Q: What does hybrid DFT (HSE06) give for a neutral missing H atom (VH) (site 1 of 2) in NaAcFeH6 (P3m1, No. 156) (27-atom cell, from the pure elements) (remark: doubtful: it includes the strain energy of another functional's geometry)?
A: The energy of formation is 1.35 eV.